* IrCuIn₄ (space group P4/mmm, tetragonal), neutral Ir vacancy, 24 atoms per supercell: GGA-PBEsol density of states within about 0.4 eV of the Fermi level 0.441 states/eV per atom
* perovskite Ti₃AlC, Ti-site Zr, 1 of 24 replaced: r2SCAN+D3(BJ)-ATM+SOC density of states within about 0.4 eV of the Fermi level 0.629 states/eV per atom